Simulation summary

Q: What does r2SCAN give for Sc6P5Cl (#12)?
A: The mean interband ε2 from 800 to 2500 nm is 3.4.

Task: estimate the r2SCAN result for NiYB4 (#65).
Answer: mean interband ε2 from 800 to 2500 nm 22

Q: What does r2SCAN give for Al8Mo2Si (#12)?
A: The mean interband ε2 from 800 to 2500 nm is 25.

Q: What does r2SCAN give for SnRh2P (#59)?
A: The mean interband ε2 from 800 to 2500 nm is 23.

Task: estimate the r2SCAN result for GaFeY2 (#123).
Answer: mean interband ε2 from 800 to 2500 nm 26

Task: estimate the r2SCAN result for V4C2PS (#187).
Answer: mean interband ε2 from 800 to 2500 nm 47

Q: What does r2SCAN give for SnSmLi (#186)?
A: The mean interband ε2 from 800 to 2500 nm is 17.

Task: estimate the r2SCAN result for ZnFeZr2 (#123).
Answer: mean interband ε2 from 800 to 2500 nm 33